At the ωB97X-D3(BJ) level, an intermediate complex in the ligand exchange W(CH3)6 + Zn(C2H5)2 → W(C2H5)(CH3)5 + Zn(C2H5)(CH3) in the gas phase (in the singlet state, with the new bonds and those yet to be cleaved) shows a tungsten–carbon distance for the bond that the reaction cleaves of 2.35 Å, a Mayer bond index of the W-C bond that the reaction cleaves of 0.75, a zinc–carbon distance for the bond that the reaction cleaves of 2.18 Å, a Mayer bond index of the Zn-C bond that the reaction cleaves of 0.35, a r_W–C (bond formed during the reaction) of 2.42 Å and a Mayer bond order of the new W–C bond made by the reaction of 0.66.